1. ordered SnPbS1.5Se0.5 (#47): DFT (r2SCAN) (remark: doubtful: the cell and its end members may not have kept one structure) ΔE_mix vs. Pmmm Pb4S3Se and Pmmm Sn4S3Se 11.42 meV/atom
2. PbSn3S3Se (#47): PET-OMat-S (machine-learned potential) (remark: doubtful: the cell and its end members may not have kept one structure) ΔE_mix vs. Pmmm Pb4S3Se and Pmmm Sn4S3Se 0.471 meV/atom
3. Pb3SnS3Se (#47): r2SCAN+SOC (remark: doubtful: the cell and its end members may not have kept one structure) ΔE_mix vs. Pmmm Pb4S3Se and Pmmm Sn4S3Se 0.752 meV/atom